DFT results

formula & case & theory & remark & result \\
\hline
V_O near the a-SiO$_{2}$/a-InGaZnO$_{4}$ interface, model 2 & 5.4 Å into the amorphous SiO2 from interface 1, total charge 0, reaction: Si-Si + H2 → Si-H + H-Si & HISS + transition-state theory with a kT/h prefactor & one path at one site in one model; may include a change elsewhere in the stack; not checked against measurements & log10 of the ZPE-corrected forward rate constant in s⁻¹ at 125 °C -17.6; log10 of the ZPE-corrected forward rate constant in s⁻¹ at 400 °C -4.9; log10 of the ZPE-corrected reverse rate constant in s⁻¹ at 125 °C -22.5; log10 of the ZPE-corrected reverse rate constant in s⁻¹ at 400 °C -7.8 \\
O vacancy near the amorphous Al$_{2}$O$_{3}$/amorphous InGaZnO$_{4}$ interface & 2.0 Å into the amorphous Al2O3 from interface 2, total charge +2, reaction: H in the O vacancy + H on a nearby anion → the vacancy + H2 & HISS + transition-state theory with a kT/h prefactor & one path at one site in one model; may include a change elsewhere in the stack; the reactants have a lower arrangement; not checked against measurements & log10 of the ZPE-corrected forward rate constant in s⁻¹ at 125 °C 8.9; log10 of the ZPE-corrected forward rate constant in s⁻¹ at 400 °C 10.8 \\
a regular Al-O bond near the interface of Al2O3 on Al0.25Ga0.75N(0001) & 1.6 Å into the amorphous Al2O3 from interface 1, the Ga face, (0001), of Al0.25Ga0.75N against Al2O3, total charge 0, reaction: among the atoms of Al-O + H2O, a step that breaks Ga-O, O-Al, O-Al, Al-O and O-H and forms Ga-O, Al-O, O-H, O-Al, Al-O, Al-O and Al-O & HSE06 + transition-state theory with a kT/h prefactor & one path at one site in one model; a more direct path may be much lower; not checked against measurements & log10 of the ZPE-corrected forward rate constant in s⁻¹ at 125 °C 5.6; log10 of the ZPE-corrected forward rate constant in s⁻¹ at 400 °C 8.8; log10 of the ZPE-corrected reverse rate constant in s⁻¹ at 125 °C -2.5; log10 of the ZPE-corrected reverse rate constant in s⁻¹ at 400 °C 4.0 \\
a regular Hf-O bond near the interface of amorphous HfO2 on amorphous In2O3 & 1.5 Å into the amorphous HfO2 from interface 2, total charge 0, reaction: Hf-O + H2O → Hf-OH + H-O & RPBE + transition-state theory with a kT/h prefactor & one path at one site in one model; the bonds that change differ from those named; not checked against measurements & log10 of the ZPE-corrected forward rate constant in s⁻¹ at 125 °C 5.9; log10 of the ZPE-corrected forward rate constant in s⁻¹ at 400 °C 9.0; log10 of the ZPE-corrected reverse rate constant in s⁻¹ at 125 °C 7.8; log10 of the ZPE-corrected reverse rate constant in s⁻¹ at 400 °C 10.1 \\
Ge-centred dangling bond with Si₂Ge back-bonds near the SiO$_{2}$/Si$_{0.25}$Ge$_{0.75}$(001) interface with Si$_{0.25}$Ge$_{0.75}$ at its own relaxed lattice constant & 1.4 Å into the Si0.25Ge0.75 from interface 1, total charge 0, reaction: Ge• + H2 → Ge-H + H & RPBE + transition-state theory with a kT/h prefactor & one path at one site in one model; the released atom ends up bonded, not free; the same calculation in HSE06 missed its lab check & log10 of the ZPE-corrected forward rate constant in s⁻¹ at 125 °C -4.1; log10 of the ZPE-corrected forward rate constant in s⁻¹ at 400 °C 3.1 \\
a C dangling bond (backed by three Si) near the interface of SiO2 on the polar faces of 4H-SiC & 0.8 Å into the 4H-SiC from interface 2, the C face, (000-1), of 4H-SiC against SiO2, total charge -1, reaction: C-H + H in a bond of the channel → bare C + H2 & HSE06 + transition-state theory with a kT/h prefactor & one path at one site in one model; the bonds that change differ from those named; an end point may not be fully relaxed; more than one step, with one saddle converged; the reactants have a lower arrangement; this method missed its lab check & log10 of the ZPE-corrected forward rate constant in s⁻¹ at 125 °C 6.0; log10 of the ZPE-corrected forward rate constant in s⁻¹ at 400 °C 9.0 \\
a Ge dangling bond (backed by two Ge and one O) near the interface of Al2O3 on Ge(001) & 0.9 Å into the Ge from interface 1, the upper (001) face of Ge against Al2O3, total charge 0, reaction: Ge• + H2 → Ge-H + H & LC-ωPBE + transition-state theory with a kT/h prefactor & one path at one site in one model; the released atom ends up bonded, not free; not checked against measurements & log10 of the ZPE-corrected forward rate constant in s⁻¹ at 125 °C 0.4; log10 of the ZPE-corrected forward rate constant in s⁻¹ at 400 °C 5.7 \\
threefold-coordinated N with a dangling bond (bonded to three Ga) near the Al$_{2}$O$_{3}$/GaN(0001) interface & 1.1 Å into the GaN from interface 2, the N face, (000-1), of GaN against Al2O3, total charge +1, reaction: among the atoms of N-H + H on an anion, a step that breaks N-H and O-H and forms N-H, Al-O and O-H & r2SCAN + transition-state theory with a kT/h prefactor & one path at one site in one model; a more direct path may be much lower; the reactants have a lower arrangement; not checked against measurements & log10 of the ZPE-corrected forward rate constant in s⁻¹ at 125 °C 4.2; log10 of the ZPE-corrected forward rate constant in s⁻¹ at 400 °C 8.0 \\
N dangling bond (backed by two Si) near the interface of nitrided SiO2 on Si0.75Ge0.25(110) strained to Si & 0.3 Å into the amorphous SiO2 from interface 2, total charge 0, reaction: N• + H2 → N-H + H & r2SCAN + transition-state theory with a kT/h prefactor & one path at one site in one model; the released atom ends up bonded, not free; the reactants have a lower arrangement; not checked against measurements & log10 of the ZPE-corrected forward rate constant in s⁻¹ at 125 °C 6.4; log10 of the ZPE-corrected forward rate constant in s⁻¹ at 400 °C 9.3 \\
DB_N (back bonds to two Si) near the Si(110)/SiO$_{2}$ interface (nitrided SiO$_{2}$) & 0.3 Å into the amorphous SiO2 from interface 2, total charge 0, reaction: N-H → bare N + H in a nearby bond & r2SCAN + transition-state theory with a kT/h prefactor & one path at one site in one model; not checked against measurements & log10 of the ZPE-corrected forward rate constant in s⁻¹ at 125 °C -22.9; log10 of the ZPE-corrected forward rate constant in s⁻¹ at 400 °C -8.0; log10 of the ZPE-corrected reverse rate constant in s⁻¹ at 125 °C 1.2; log10 of the ZPE-corrected reverse rate constant in s⁻¹ at 400 °C 6.2 \\
O vacancy near the amorphous HfO$_{2}$/amorphous In$_{3}$GaZn$_{2}$O$_{8}$ interface & 0.0 Å into the amorphous HfO2 from interface 2, total charge +2, reaction: H in the O vacancy + H on a nearby anion → the vacancy + H2 & r2SCAN + transition-state theory with a kT/h prefactor & one path at one site in one model; the reactants have a lower arrangement; not checked against measurements & log10 of the ZPE-corrected forward rate constant in s⁻¹ at 125 °C 10.3; log10 of the ZPE-corrected forward rate constant in s⁻¹ at 400 °C 11.6 \\
O vacancy near the amorphous Al$_{2}$O$_{3}$/amorphous InGaZn$_{4}$O$_{7}$ interface & 1.4 Å into the amorphous InGaZn4O7 from interface 2, total charge +1, reaction: H in the O vacancy → the vacancy + H on a nearby anion & HISS + transition-state theory with a kT/h prefactor & one path at one site in one model; not checked against measurements & log10 of the ZPE-corrected forward rate constant in s⁻¹ at 125 °C -11.8; log10 of the ZPE-corrected forward rate constant in s⁻¹ at 400 °C -1.5 \\
As DB (backed by 2 Ga) near the Al$_{2}$O$_{3}$/GaAs(001) interface (As-terminated GaAs) & 0.7 Å into the GaAs from interface 1, the upper As-terminated (001) face of GaAs against Al2O3, total charge 0, reaction: As-H → bare As + H in a nearby bond & HSE06 + transition-state theory with a kT/h prefactor & one path at one site in one model; the bonds that change differ from those named; not checked against measurements & log10 of the ZPE-corrected forward rate constant in s⁻¹ at 125 °C -6.9; log10 of the ZPE-corrected forward rate constant in s⁻¹ at 400 °C 1.4; log10 of the ZPE-corrected reverse rate constant in s⁻¹ at 125 °C 6.6; log10 of the ZPE-corrected reverse rate constant in s⁻¹ at 400 °C 9.4 \\
regular network O atom close to the interface of amorphous HfO$_{2}$ on amorphous InGaZn$_{4}$O$_{7}$ & 2.7 Å into the amorphous InGaZn4O7 from interface 1, total charge +1, reaction: O-H → H on another O, sought towards the channel's middle & HSE06 + transition-state theory with a kT/h prefactor & one path at one site in one model; not checked against measurements & log10 of the ZPE-corrected forward rate constant in s⁻¹ at 125 °C 9.2; log10 of the ZPE-corrected forward rate constant in s⁻¹ at 400 °C 10.9; log10 of the ZPE-corrected reverse rate constant in s⁻¹ at 125 °C 10.4; log10 of the ZPE-corrected reverse rate constant in s⁻¹ at 400 °C 11.6 \\
N dangling bond bonded to three Ga, close to the interface of Si$_3$N$_4$ on polar GaN faces & 0.9 Å into the GaN from interface 2, the N face, (000-1), of GaN against Si3N4, total charge 0, reaction: N• + H2 → N-H + H & RPBE + transition-state theory with a kT/h prefactor & one path at one site in one model; the released atom ends up bonded, not free; an end point may not be fully relaxed; not checked against measurements & log10 of the ZPE-corrected forward rate constant in s⁻¹ at 125 °C 10.8; log10 of the ZPE-corrected forward rate constant in s⁻¹ at 400 °C 11.9; log10 of the ZPE-corrected reverse rate constant in s⁻¹ at 125 °C 4.2; log10 of the ZPE-corrected reverse rate constant in s⁻¹ at 400 °C 8.0 \\
near-interface N dangling bond back-bonded to two Si for Si$_{3}$N$_{4}$ on Si(001) & 1.6 Å into the amorphous Si3N4 from interface 1, total charge +1, reaction: N-H + H in a bond of the channel → bare N + H2 & HSE06 + transition-state theory with a kT/h prefactor & one path at one site in one model; not checked against measurements & log10 of the ZPE-corrected forward rate constant in s⁻¹ at 125 °C -18.4; log10 of the ZPE-corrected forward rate constant in s⁻¹ at 400 °C -5.4 \\
regular Si-O bond near the interface of HfO2/SiO2 on Si0.75Ge0.25(001) strained to Si & 0.5 Å into the amorphous SiO2 from interface 1, the upper (001) face of Si0.75Ge0.25 against SiO2, total charge 0, reaction: Si-O + HF → Si-F + H-O & r2SCAN+rVV10 + transition-state theory with a kT/h prefactor & one path at one site in one model; not checked against measurements & log10 of the ZPE-corrected forward rate constant in s⁻¹ at 125 °C 1.7; log10 of the ZPE-corrected forward rate constant in s⁻¹ at 400 °C 6.5; log10 of the ZPE-corrected reverse rate constant in s⁻¹ at 125 °C 4.0; log10 of the ZPE-corrected reverse rate constant in s⁻¹ at 400 °C 7.9 \\
threefold-coordinated Ge atom with one dangling bond and three O neighbours, near the interface between GeO$_{2}$ and Ge(001) & 3.7 Å into the amorphous GeO2 from interface 2, total charge 0, reaction: Ge-H + H2O → Ge-OH + H2 & RPBE + transition-state theory with a kT/h prefactor & one path at one site in one model; not checked against measurements & log10 of the ZPE-corrected forward rate constant in s⁻¹ at 125 °C -18.0; log10 of the ZPE-corrected forward rate constant in s⁻¹ at 400 °C -5.1 \\
dangling bond on a Ga atom back-bonded to two As and one O, near the interface between Al$_{2}$O$_{3}$ and In$_{0.5}$Ga$_{0.5}$As(001) terminated by cations & 0.5 Å into the In0.5Ga0.5As from interface 2, the lower cation-terminated (001) face of In0.5Ga0.5As against Al2O3, total charge 0, reaction: Ga-H → bare Ga + H in a nearby bond & HISS + transition-state theory with a kT/h prefactor & one path at one site in one model; the bonds that change differ from those named; not checked against measurements & log10 of the ZPE-corrected forward rate constant in s⁻¹ at 125 °C -3.8; log10 of the ZPE-corrected forward rate constant in s⁻¹ at 400 °C 3.2 \\
threefold-coordinated Si atom with one dangling bond and three N neighbours, near the interface between Si$_{3}$N$_{4}$ and the polar faces of Al$_{0.25}$Ga$_{0.75}$N & 1.0 Å into the amorphous Si3N4 from interface 2, the N face, (000-1), of Al0.25Ga0.75N against Si3N4, total charge 0, reaction: Si• + H2 → Si-H + H & r2SCAN+rVV10 + transition-state theory with a kT/h prefactor & one path at one site in one model; not checked against measurements & log10 of the ZPE-corrected forward rate constant in s⁻¹ at 125 °C 7.6; log10 of the ZPE-corrected forward rate constant in s⁻¹ at 400 °C 10.0 \\
O vacancy near the amorphous HfO$_{2}$/amorphous InGa$_{3}$Zn$_{2}$O$_{8}$ interface & 0.7 Å into the amorphous InGa3Zn2O8 from interface 1, total charge +2, reaction: H in the O vacancy + H on a nearby anion → the vacancy + H2 & HISS + transition-state theory with a kT/h prefactor & one path at one site in one model; the H2 is bound to the site; the reactants have a lower arrangement; not checked against measurements & log10 of the ZPE-corrected forward rate constant in s⁻¹ at 125 °C -2.1; log10 of the ZPE-corrected forward rate constant in s⁻¹ at 400 °C 4.2 \\
O vacancy near the amorphous Al$_{2}$O$_{3}$/amorphous In$_{3}$GaZn$_{2}$O$_{8}$ interface & 0.4 Å into the amorphous Al2O3 from interface 2, total charge +1, reaction: H in the O vacancy → the vacancy + H on a nearby anion & HSE06 + transition-state theory with a kT/h prefactor & one path at one site in one model; not checked against measurements & log10 of the ZPE-corrected forward rate constant in s⁻¹ at 125 °C -6.9; log10 of the ZPE-corrected forward rate constant in s⁻¹ at 400 °C 1.4 \\
regular Hf-O bond near the interface of orthorhombic Hf0.5Zr0.5O2(100) on amorphous SiO2 & 0.2 Å into the orthorhombic Hf0.5Zr0.5O2 from interface 1, total charge 0, reaction: Hf-O + H2 → Hf-H + H-O & RPBE + transition-state theory with a kT/h prefactor & one path at one site in one model; not checked against measurements & log10 of the ZPE-corrected forward rate constant in s⁻¹ at 125 °C -21.2; log10 of the ZPE-corrected forward rate constant in s⁻¹ at 400 °C -7.0; log10 of the ZPE-corrected reverse rate constant in s⁻¹ at 125 °C -13.8; log10 of the ZPE-corrected reverse rate constant in s⁻¹ at 400 °C -2.7 \\
O vacancy near the interface in HfO$_{2}$/SiO$_{2}$/Si(001) & 0.3 Å into the Si from interface 1, the upper (001) face of Si against SiO2, total charge 0, reaction: Si-Si + HF → Si-F + H-Si & r2SCAN+rVV10 + transition-state theory with a kT/h prefactor & one path at one site in one model; not checked against measurements & log10 of the ZPE-corrected forward rate constant in s⁻¹ at 125 °C -0.1; log10 of the ZPE-corrected forward rate constant in s⁻¹ at 400 °C 5.5; log10 of the ZPE-corrected reverse rate constant in s⁻¹ at 125 °C -7.1; log10 of the ZPE-corrected reverse rate constant in s⁻¹ at 400 °C 1.3 \\